We ran transition-state theory on r2SCAN+rVV10 on the reaction Hf(OiPr)4 → C12H27HfO4* + H* (by C-H scission; Hf(OiPr)4 = tetraisopropoxohafnium) at a full inhibitor layer of (dimethylamino)trimethylsilane (bound by SiMe3(NMe2) → SiC5H14N* + ½ H2; 1.9 per nm²), less one molecule per cell, on bare Ru(0001) (1.57 nm² cell, gas at 10 Pa) (remark: not checked against measurements; with estimated vibrations) and found that its Arrhenius activation energy Ea with the adsorbed state as initial state, T = 250 °C is 0.88 eV, its log10 of the pre-exponential factor for the reaction from the adsorbed state in s⁻¹ at 250 °C is 13.1, its decadic logarithm of the rate coefficient in s⁻¹ for reaction out of the adsorbed state at 250 °C is 4.6, its log10(k_rev/s⁻¹) at 250 °C is 5.3 and its log10 of the reactive sticking coefficient at 250 °C is 0.0.